face-centered cubic iridium (-3% equibiaxial strain in (001)) was studied in DFT (PBEsol), where its (ρλ)_ab equals 3.743 10⁻¹⁶ Ω m², its bulk resistivity × MFP, c direction equals 3.239 10⁻¹⁶ Ω m², its strain energy Es equals 61.67 meV per atom and its avg. in-plane stress (+ = tension) equals -24.68 GPa. Al₄Os₃Ru in Im3̄m was studied in DFT (PBEsol), where its aggregate compressional wave velocity VP equals 5.832 km s⁻¹, its aggregate shear-wave velocity VS equals 3.195 km s⁻¹ and its Debye temperature ΘD from the average sound velocity equals 446.8 K. Within PET-MAD-S 1.6 (machine-learned potential), ordered Ta₀.₅Nb₀.₅Ge in P6̄m2 (remark: without LO-TO splitting) is found to have a highest phonon wavenumber at q = 0 (without LO–TO splitting) of 321 cm⁻¹. CuAu-ordered Ga₀.₅Al₀.₅N in P4̄m2 was studied in DFT (PBEsol), where its elastic stiffness constant C33 equals 274.1 GPa, its elastic stiffness constant C44 equals 162.2 GPa, its VRH Poisson's ratio equals 0.259, its Vickers hardness predicted by an empirical model equals 16.84 GPa, its aggregate compressional wave velocity VP equals 8.506 km s⁻¹ and its aggregate shear-wave velocity VS equals 4.851 km s⁻¹.